freestanding ZrO2 membrane with (100) faces and 6 cation layers, derived from the polar oIII polymorph (Pca2_1), polar along c, each face carrying 3 H2O per 26 Å² surface cell by r2SCAN+rVV10 (remark: not checked against measurements) -> energy with respect to the bulk monoclinic (P21/c) phase and isolated H2O at 0 K -110.1 meV per cation, energy of the parent bulk crystal relative to the bulk monoclinic (P21/c) phase 34.8 meV per cation